Simulation summary

1. Pt3Sn (space group P63/mmc), (10-10) surface, 9.8 Å film: DFT (LDA) density of states within about 0.2 eV of the Fermi energy 0.879 states/eV per atom
2. Cu3Au-type Ni3Pt (311) surface, 6.5 Å film: WC density of states within about 0.2 eV of the Fermi energy 1.584 states/eV per atom, spin polarisation near the Fermi level -72.44 %, largest local magnetic moment (spin contribution) 0.824 Bohr magnetons
3. SnZnRhIr, (110)-oriented slab, about 9 Å thick, with Pt for the outermost Ir: DFT-r2SCAN density of states within about 0.2 eV of the Fermi energy 0.294 states/eV per atom
4. Hf5In (space group P-62m), (10-10) surface, 4.7 Å film: DFT (LDA) density of states within about 0.2 eV of the Fermi energy 1.773 states/eV per atom
5. Ni3La3Ge2, (001)-oriented slab, about 8 Å thick (on the ordered crystal's own axes), with Y for the outermost La: DFT-r2SCAN density of states within about 0.2 eV of the Fermi energy 1.081 states/eV per atom
6. Zr2Ti4MoN7 (space group C2/m), (100) surface, 9.6 Å film: DFT-HSE06 density of states within about 0.2 eV of the Fermi energy 0.360 states/eV per atom
7. PdPtZrMg (space group #216): DFT (LDA) density of states within about 0.2 eV of the Fermi energy 0.627 states/eV per atom, average band velocity magnitude at EF 5.405 10⁵ m/s
8. Sn2Rh4YCa (space group #187): DFT-HSE06 density of states within about 0.2 eV of the Fermi energy 0.478 states/eV per atom